crystal & symmetry & case & method & volume [Å³/atom] \\
\hline
NbMoRuCo & Pmmm & biaxial ε$_∥$ = +0.5%, (100) plane & GGA-PBEsol & 14.0 \\